PBEsol, at the ground state's structure run on BaSr₂SiO₅ (space group No. 140) finished: estimated energy separation from the Ce³⁺ 5d state to the conduction band minimum = 1.42 eV